Calculated properties

r2SCAN+rVV10 gives Pd6TlTe2 (I4mm, no. 107) a width of the hyperbolic range of photon energy of 0.00 eV, a chroma C* of 1, a lightness L* of 83, a redness a* of -1, a yellowness b* of 1 and a least plasma energy over polarisations of 1.87 eV.